{"compound": "Zr2MnCu", "space_group": "Immm", "method": "WC", "remark": "doubtful: it includes the strain energy of another functional's geometry", "energy relative to the P4/mmm order with 33% unlike pairs [meV/atom]": 21.70}
{"compound": "CoSn2Si2", "space_group": "C2/m", "method": "r2SCAN", "mean distance from the Sn site to its first shell of neighbours [Å]": 3.147}
{"compound": "TiVS₂Se₂", "space_group": "P3̄m1", "method": "LDA", "remark": "doubtful", "bulk modulus [GPa]": 54}
{"compound": "H₄FeO₂Br₂", "space_group": "C2/m", "system": "↑↑↓↓ spin order", "method": "r2SCAN", "density of states within about 0.4 eV of the Fermi level [states/eV per atom]": 0.277, "largest spin moment on one atom [μB]": 3.625, "energy relative to the parallel start [meV per Fe atom]": 1.976}
{"compound": "Sc4SbTe3", "space_group": "Pmmm", "method": "r2SCAN", "remark": "doubtful: it includes the strain energy of another functional's geometry", "energy relative to the I4/mmm order [meV/atom]": 2.352}
{"compound": "MgTiBr6", "space_group": "R-3", "method": "r2SCAN", "hole mass (harmonic mean over directions) [m_e]": 0.665, "shear modulus (Hill average) [GPa]": 18.96, "Young's modulus (Hill average) [GPa]": 45.78, "elastic constant C11 [GPa]": 45.83, "elastic constant C12 [GPa]": 8.98}
{"compound": "Sc₂Sb₄O₈BrCl", "space_group": "I4/mmm", "method": "HSE06", "remark": "doubtful: it includes the strain energy of another functional's geometry", "energy of formation [eV/atom]": -2.0}
{"compound": "Hf₃Pd₂Pb₃", "space_group": "P6̄2m", "method": "HSE03", "computed band gap [eV]": 0.0}
{"compound": "C₂H₇N₃O₂", "space_group": "P1̄", "system": "at a pressure of 4 GPa", "method": "r²SCAN+D3(BJ)", "change in volume [%]": -11.13}
{"compound": "antiperovskite Ba3SnO", "space_group": "Pm-3m", "system": "+1.5% biaxial strain in the (001) plane", "method": "HSE06", "computed band gap [eV]": 0.0}
{"compound": "Ag₂CuAl₉", "space_group": "C2/m", "method": "PET-OMat-S (machine-learned potential)", "lowest optical phonon at the zone centre (negative if imaginary) [cm⁻¹]": 38.76}
{"compound": "C₈H₆O₄", "space_group": "P1̄", "system": "at a pressure of 2 GPa", "method": "r²SCAN+D3(BJ)", "longest distance from C to its first shell of neighbours [Å]": 1.454, "change in volume [%]": -9.533}
{"compound": "Gd₃AlO", "space_group": "P4̄m2", "system": "at a pressure of 3 GPa", "method": "HSE06", "volume [Å³/atom]": 21}
{"compound": "Y2Zn2Pb", "space_group": "P4/mbm", "method": "PBEsol", "elastic constant C44 [GPa]": 51.41, "Poisson's ratio (Hill average)": 0.254, "longitudinal speed of sound in a polycrystal [km/s]": 4.029, "transverse speed of sound in a polycrystal [km/s]": 2.313, "elastic Debye temperature [K]": 271.0}
{"compound": "Li₃NbS₂Se₂", "space_group": "Cmm2", "method": "PBEsol", "bulk modulus [GPa]": 11}
{"compound": "FePtPd3Ir3", "space_group": "Pmm2", "system": "spins up-up-down", "method": "TM", "density of states within about 0.4 eV of the Fermi level [states/eV per atom]": 1.104, "spin polarisation near the Fermi level [%]": 1.30, "largest spin moment on one atom [μB]": 3.026, "energy relative to the parallel start [meV per Fe atom]": -24.87}
{"compound": "LaV₂O₆", "space_group": "C2/m", "system": "biaxial ε∥ = -1.5%, (010) plane", "method": "PBEsol", "volume [Å³/atom]": 15}
{"compound": "SrPdIn3Ga", "space_group": "Cm", "system": "-0.5% uniaxial strain along [010]", "method": "r2SCAN", "volume [Å³/atom]": 23}
{"compound": "Nb₇Ge", "space_group": "Pm3̄", "method": "HSE06", "density of states within about 0.2 eV of the Fermi level [states/eV per atom]": 0.666, "shear modulus (Hill average) [GPa]": 76.96, "Young's modulus (Hill average) [GPa]": 202.7, "elastic constant C11 [GPa]": 285.3, "elastic constant C12 [GPa]": 133.8, "elastic constant C44 [GPa]": 77.81}
{"compound": "RuPt4Zn", "space_group": "P4/mmm", "method": "PET-OMat-S (machine-learned potential)", "lowest optical phonon at the zone centre (negative if imaginary) [cm⁻¹]": 58.83}
{"compound": "SrCaPd₂O₆", "space_group": "Amm2", "system": "uniaxial [010] strain of -2.4%, laterally clamped", "method": "PBEsol", "hole mass (harmonic mean over directions) [m_e]": 2.093, "energy relative to the unstrained cell [meV/atom]": 6.921, "uniaxial stress, positive in tension [GPa]": -7.906}
{"compound": "ordered Hg₀.₅Zn₀.₅Te", "space_group": "P6₃mc", "method": "PBEsol", "volume [Å³/atom]": 31}
{"compound": "C₁₄H₁₈Br₂I₂N₂", "space_group": "P1̄", "method": "r2SCAN", "energy of formation [eV/atom]": -0.2}
{"compound": "AgCu₂AsS₄", "space_group": "Pmn2₁", "method": "PBEsol", "volume [Å³/atom]": 19}